First-principles data

Within SG4, Ni3AgCuGa3 (Pmm2) is found to have a density of electronic states g(E) within roughly 0.2 eV on either side of the Fermi level of 0.493 states/eV per atom.
Within mBEEF, As$_{5}$Ga$_{6}$InN$_{2}$ (Cm, No. 8) (remark: doubtful: it includes the strain energy of another functional's geometry) is found to have an E$_{form}$ of -0.2 eV atom⁻¹.
VMoPt$_{8}$ intermetallic (P4/m, No. 83) was studied in SevenNet-0 (machine-learned potential), where its E$_{form}$ equals -0.3 eV atom⁻¹.
RbF (rubidium fluoride) (R3m, No. 160) was studied in DFT-PBEsol (remark: doubtful), where its direction-averaged hole mass m$_{h}$ (harmonic mean) equals 3.373 m_e.
Within DFT-HSE06, BaVMnP2 (I-4m2) (-2.25% biaxial strain in the (001) plane, other dimensions held) (remark: doubtful) is found to have a magnetization M of 0.4 μB/atom.
Within DFT-r2SCAN, Y$_{8}$S$_{3}$ (yttrium sulfide) (R-3m, No. 166) is found to have an E$_{form}$ of -1.2 eV atom⁻¹.
Within DFT-PBEsol, beta-MnO$_{2}$ ((001) plane strained biaxially by -0.75%) is found to have a magnetization M of 0.0 μB/atom.
MgHgZn$_{2}$Te$_{4}$ (magnesium mercury zinc telluride) (Amm2, No. 38) was studied in DFT-PBEsol, where its calculated VBM–CBM gap equals 0.5 eV.